{"formula": "trigonal ordered SnS1.5Se0.5", "sg": "No. 156", "case": "+1% equibiaxial strain in (0001), other strain components zero", "xc": "PBE+D3(BJ)", "average distance from each atom to its closest neighbor [Å]": 2.623, "shortest center-to-vertex distance in the Sn coordination polyhedron [Å]": 2.603, "largest Sn–ligand distance in the first coordination shell [Å]": 2.699}
{"formula": "tin monoselenide", "case": "2D sheet, in-plane ε_xx = ε_yy = +0.75%", "xc": "DFT-PBE", "average distance from each atom to its closest neighbor [Å]": 2.720, "thickness excluding van der Waals radii [Å]": 2.745, "shortest center-to-vertex distance in the Sn coordination polyhedron [Å]": 2.720, "largest Sn–ligand distance in the first coordination shell [Å]": 3.285}
{"formula": "trigonal Ga3B3N5P", "sg": "No. 156", "case": "using the Ga3B3N5As cell parameters", "xc": "rev-vdW-DF2", "average distance from each atom to its closest neighbor [Å]": 1.754, "average distance from the P site to its 3 nearest neighbors [Å]": 1.754}
{"formula": "Sn2Ge5Si", "sg": "P3m1", "case": "+1.12% shear strain between [11-20] and [1-100]", "xc": "DFT-PBEsol", "average distance from each atom to its closest neighbor [Å]": 2.516, "shortest center-to-vertex distance in the Si coordination polyhedron [Å]": 2.491, "largest Si–ligand distance in the first coordination shell [Å]": 2.590}
{"formula": "Na4BN2Cl", "sg": "P4/mmm", "case": "on the lattice of Cu4BN2Cl", "xc": "DFT-PBEsol", "average distance from each atom to its closest neighbor [Å]": 1.836, "average distance from the Na site to its 2 nearest neighbors [Å]": 2.011}
{"formula": "α-sodium disulfide", "case": "under uniaxial strain of -3% in the [1-100] direction, other dimensions fixed", "xc": "DFT-PBE", "average distance from each atom to its closest neighbor [Å]": 2.507, "shortest center-to-vertex distance in the Na coordination polyhedron [Å]": 2.819, "largest Na–ligand distance in the first coordination shell [Å]": 2.939}
{"formula": "monoclinic Ge2SiN4", "sg": "No. 11", "case": "+1.5% equibiaxial strain in (001), other strain components zero", "xc": "DFT-PBEsol", "average distance from each atom to its closest neighbor [Å]": 1.793, "shortest center-to-vertex distance in the N coordination polyhedron [Å]": 1.740, "largest N–ligand distance in the first coordination shell [Å]": 1.872}
{"formula": "trigonal RuCoNiSi6", "sg": "No. 156", "case": "under uniaxial strain of -2.25% in the [0001] direction, other dimensions fixed", "xc": "DFT-PBE", "average distance from each atom to its closest neighbor [Å]": 2.315, "shortest center-to-vertex distance in the Ru coordination polyhedron [Å]": 2.385, "largest Ru–ligand distance in the first coordination shell [Å]": 2.482}
{"formula": "bismuth telluride", "case": "2D sheet, in-plane ε_xx = ε_yy = +2%", "xc": "DFT-PBEsol", "average distance from each atom to its closest neighbor [Å]": 3.094, "thickness excluding van der Waals radii [Å]": 7.344, "shortest center-to-vertex distance in the Bi coordination polyhedron [Å]": 3.057, "largest Bi–ligand distance in the first coordination shell [Å]": 3.239}
{"formula": "tin monoxide", "case": "2D sheet, uniaxial strain of +3% parallel to the shortest primitive vector", "xc": "DFT (r2SCAN)", "average distance from each atom to its closest neighbor [Å]": 2.210, "thickness excluding van der Waals radii [Å]": 2.351, "shortest center-to-vertex distance in the O coordination polyhedron [Å]": 2.210, "largest O–ligand distance in the first coordination shell [Å]": 2.243, "lateral strain ε_lat (in-plane) [%]": -2.904}
{"formula": "monoclinic ordered CdS0.125Se0.875", "sg": "No. 6", "case": "+3% [100]/[010] shear strain", "xc": "DFT (LDA)", "average distance from each atom to its closest neighbor [Å]": 2.580, "shortest center-to-vertex distance in the Cd coordination polyhedron [Å]": 2.511, "largest Cd–ligand distance in the first coordination shell [Å]": 2.620}
{"formula": "orthorhombic ordered Nb0.5Ta0.5Si", "sg": "No. 47", "case": "using the VTaSi2 cell parameters", "xc": "DFT (LDA)", "average distance from each atom to its closest neighbor [Å]": 2.522, "average distance from the Nb site to its 12 nearest neighbors [Å]": 2.725}
{"formula": "wurtzite boron nitride", "case": "+1.12% [1-100]/[11-20] shear strain", "xc": "DFT-PBEsol", "average distance from each atom to its closest neighbor [Å]": 1.555, "shortest center-to-vertex distance in the N coordination polyhedron [Å]": 1.555, "largest N–ligand distance in the first coordination shell [Å]": 1.575}
{"formula": "trigonal ordered W0.5Mo0.5S2", "sg": "No. 164", "case": "+1% equibiaxial strain in (0001), other strain components zero", "xc": "PBE+D3(BJ)", "average distance from each atom to its closest neighbor [Å]": 2.411, "shortest center-to-vertex distance in the W coordination polyhedron [Å]": 2.414, "largest W–ligand distance in the first coordination shell [Å]": 2.414}
{"formula": "trigonal In3Al3PSb5", "sg": "No. 156", "case": "using the Ga3Al3PSb5 cell parameters", "xc": "DFT (LDA)", "average distance from each atom to its closest neighbor [Å]": 2.564, "average distance from the In site to its 4 nearest neighbors [Å]": 2.648}
{"formula": "cubic GeTiO4", "sg": "No. 216", "xc": "DFT-PBEsol", "remark": "doubtful", "average distance from each atom to its closest neighbor [Å]": 1.761}